First-principles data

DD-PBE0 on HSE06 geometries gives the Be_B–V_N center in h-boron nitride (at the measured lattice, charge -1, spin 1/2, about C2v symmetry, nucleus: B with 3 N at 1.43 to 1.44 Å, 2.47 Å from the atom with the most spin) an isotropic ¹¹B hyperfine coupling a of 4.55 MHz, an axial ¹¹B hyperfine coupling b (A∥ = a + 2b) of 3.41 MHz, a quadrupole coupling eQVzz/h of ¹¹B of 3.56 MHz and a net spin on the atom (in its Voronoi cell) of 0.048 electrons.